compound, system, method, remark, result
HF-loaded (8.1 per nm²) GaN(10-10) with one NH2 bound to each top Ga and one H bound to each top N, 0.99 nm² surface cell, r2SCAN+rVV10, -, "average Bader charge, before surface modification, on surface Ga atoms that receive 2 added F 1.69 e; average Bader charge on surface Ga atoms with 2 added F, after surface modification 1.85 e; mean Ga–N back-bond length before modification, for back bonds that stay intact, surface Ga bonded to 2 of the added F 1.954 Å; average length of the unbroken Ga–N back bonds after surface modification, for surface Ga atoms with 2 added F attached 1.967 Å"
"initially bare tetragonal SrTiO3(001), SrO-ended, after replacing 5.0 O per nm² by 2 F each", 1.21 nm² cell, r2SCAN+rVV10, "a rebuilt layer, which a real surface needn't reach", "average Bader charge, before surface modification, on surface Ti atoms that receive 1 added F 2.32 e; average Bader charge on surface Ti atoms with 1 added F, after surface modification 2.32 e; mean Ti–O back-bond length before modification, for back bonds that stay intact, surface Ti bonded to 1 of the added F 1.957 Å; average length of the unbroken Ti–O back bonds after surface modification, for surface Ti atoms with 1 added F attached 1.929 Å"